Simulation summary

GGA-PBEsol run on α-cristobalite SiO2(101) with a single-silanol density of 4.9 nm⁻², band of the Si-O stretch of O bonded to Mo and Si (mixed with the Mo-O stretch of O bonded to Mo and Si; one mode per cell) at the reacting site after the step O-Mo(NMe2)3* → O-MoH(NMe2)2* + MeN=CH2 (earlier: Mo(NMe2)4 binds at O-H and loses NMe2 as HNMe2), cell area 1.6 nm² (remark: such values missed their lab check in r2SCAN+rVV10; the product may have lower forms) finished: wave number (harmonic) = 1010 cm⁻¹
r2SCAN+rVV10 run on bare non-crystalline HfO2, Hf atom (in Cl3Hf; bonded to 3 Cl, and to 2 O of the surface) of reacted HfCl4 (split into Cl3Hf (on Hf and O) and Cl (on Hf)), 0.84 nm⁻² coverage (remark: one small patch, and a learned potential made the glass; other products may be lower) finished: shortest Hf–Cl bond length = 2.34 Å, largest bonded Hf–Cl distance = 2.52 Å, minimum adsorbate–substrate bond length d(Hf–O) = 1.94 Å, Hf-O bond length to surface (max) = 2.15 Å, Δz above the uppermost heavy atom of the adsorbate-free surface = 0.7 Å